Simulation summary

With HSE06-D3(BJ)//r²SCAN+rVV10 with a ωB97M-V cluster correction, we obtain for the reaction SnCl4(g) + H* → SnCl3* + HCl(g) (exchange with a surface group; the two bonds swap partners) at a surface Si atom at a step's edge on hydrogen-covered silicon (001)-2×1 surface containing nonrebonded SB steps (4.73 nm² cell) (remark: not checked against measurements) an adsorption energy before reaction (negative if bound) of -0.49 eV, a reaction energy with both reactants and products at infinite separation of -0.13 eV, a pre-desorption reaction energy, from separated reactants to adsorbed products of -0.39 eV and an E_des of the gaseous product of 0.27 eV.
Calculations on the etch step (*N)2SiF2 + CH2F2(g) → (*N)SiF3 + *N(CH2F) (CH2F2 breaking the Si-N back bond; once the site has reacted with 1 HF; the site also has a dative bond to *NH2) on β-Si3N4(0001) terminated with 6.0 NH2/nm² and 6.0 NH/nm² (1.50 nm² cell) with HSE06-D3(BJ)//r²SCAN+rVV10 (remark: not checked against measurements) yield an adsorption energy before reaction (negative if bound) of -0.35 eV and a reaction energy referenced to the separated reactants of 0.05 eV.
Calculations on the reaction O-H* + SiH3(NiPr2) → O-SiH2(NiPr2)* + H2 (first ligand exchange) on (101) face of α-cristobalite (SiO2) bearing 4.9 single silanols (≡Si–OH) per square nanometre (1.63 nm² cell) with HSE06-D3(BJ)//r²SCAN+rVV10 (remark: not checked against measurements) yield a reactant adsorption energy (negative if bound) of -0.87 eV, an E_rxn (non-interacting reactants to non-interacting products) of -1.44 eV, a reaction energy from separated reactants to separated products at the most favorable site found of -1.60 eV, a pre-desorption reaction energy E_rxn (vs. separated reactants) of -1.53 eV and a desorption energy E_des of the gaseous product of 0.09 eV.
With ωB97M-V//r²SCAN+rVV10 with a CCSD(T) cluster correction, we obtain for the reaction Si2H6(g) + H* → SiH3* + SiH4(g) (exchange with a surface group; the molecule's Si atom gives one of its own H atoms to the leaving group, and takes the surface's) at a surface Si atom on Si(001)-(2×1):H with a single C atom directly beneath the reaction site (2.36 nm² cell) (remark: not checked against measurements) an adsorption energy before reaction (negative if bound) of -0.43 eV, a reaction energy with both reactants and products at infinite separation of -0.22 eV, a pre-desorption reaction energy, from separated reactants to adsorbed products of -0.42 eV and an E_des of the gaseous product of 0.21 eV.
Calculations on the reaction PH2C(CH3)3(g) → PHC(CH3)3* + H* (dissociative adsorption; PHC(CH3)3 goes to the In atom and H to the P atom) at two top atoms that surface each other across a trough (bare In and bare P) on clean InP(110) (1.47 nm² cell) with rev-vdW-DF2//r²SCAN+rVV10 (remark: not checked against measurements) yield a reactant adsorption energy (negative if bound) of -1.04 eV and a reaction energy ΔEr with respect to the isolated reactants of -0.55 eV.
With RPBE//r²SCAN+rVV10, we obtain for the reaction AsH3(g) → AsH2* + H* (dissociative adsorption; AsH2 goes to the Ge adatom and H to the Ge rest atom) at an adatom and the nearest rest atom (bare Ge and bare Ge) on clean Ge(111)-2×2 with adatoms (1.66 nm² cell) (remark: not checked against measurements) an adsorption energy before reaction (negative if bound) of 0.13 eV and an energy of reaction, from isolated reactants to product of -0.62 eV.
Calculations on the ligand transfer Cl* + HCOOH → HCOO* + HCl, which hands HCOO to a top Cu atom (originally bonded to 4 Cl) on CuCl2(001) (1.67 nm² cell) with HSE06-D3(BJ)//r²SCAN+rVV10 (remark: not checked against measurements; a lower magnetic state may exist) yield an adsorption energy before reaction (negative if bound) of -0.23 eV, an energy of the separated products relative to the separated reactants of 0.83 eV, an energy of the adsorbed product state with respect to the separated reactants of 0.60 eV and a desorption energy (E_des) of the gas-phase product of 0.24 eV.
Calculations on the ligand transfer F* + SiHCl(CH3)2 → Cl* + SiHF(CH3)2, which hands Cl to a top In atom (originally bonded to 3 O and 3 F) on fluorinated bixbyite In2O3(111), with 3.4 F per nm² (1.78 nm² cell) with r²SCAN+rVV10 (remark: not checked against measurements) yield an adsorption energy before reaction (negative if bound) of -0.51 eV, an energy of the separated products relative to the separated reactants of -0.78 eV, an energy of the adsorbed product state with respect to the separated reactants of -1.44 eV and a desorption energy (E_des) of the gas-phase product of 0.66 eV.
Calculations on the ligand transfer F* + Hhfac → hfac* + HF, which hands hfac to a top Zr atom (originally bonded to 6 F) on β-ZrF4 (100) surface (1.54 nm² cell) with HSE06-D3(BJ)//r²SCAN+rVV10 (remark: not checked against measurements) yield an adsorption energy before reaction (negative if bound) of -1.14 eV, an energy of the separated products relative to the separated reactants of -0.51 eV, an energy of the adsorbed product state with respect to the separated reactants of -0.88 eV and a desorption energy (E_des) of the gas-phase product of 0.37 eV.
Calculations on the ligand transfer O* + Hhfac → O-H* + hfac*, which hands hfac to a top Zn atom (originally bonded to 3 O) on ZnO(10-10) (wurtzite, P6_3mc, bare surface) (1.34 nm² cell) with rev-vdW-DF2//r²SCAN+rVV10 (remark: not checked against measurements) yield an adsorption energy before reaction (negative if bound) of -1.00 eV, a reaction energy referenced to the separated reactants of -2.03 eV and a reaction energy (from the separated reactants to the product, in the surface's lowest form found) of -2.17 eV.
Calculations on the ligand transfer O* + SOCl2 → O-SOCl* + Cl*, which hands Cl to a top Sn atom (originally bonded to 5 O) on clean rutile SnO2(110) surface (1.29 nm² cell) with rev-vdW-DF2//r²SCAN+rVV10 (remark: not checked against measurements; sensitive to the slab's thickness) yield an adsorption energy before reaction (negative if bound) of -0.87 eV and a reaction energy referenced to the separated reactants of -2.34 eV.
With HSE06-D3(BJ)//r²SCAN+rVV10, we obtain for the reaction N-H* + BCl3 → N-BCl2* + HCl (first ligand exchange) on NH2/H-terminated AlN(10-10) (one NH2 per surface Al, one H per surface N) (0.93 nm² cell) (remark: not checked against measurements) a reactant adsorption energy (negative if bound) of -1.83 eV, an E_rxn (non-interacting reactants to non-interacting products) of -0.52 eV, a reaction energy from separated reactants to separated products at the most favorable site found of -1.35 eV, a pre-desorption reaction energy E_rxn (vs. separated reactants) of -1.74 eV and a desorption energy E_des of the gaseous product of 1.22 eV.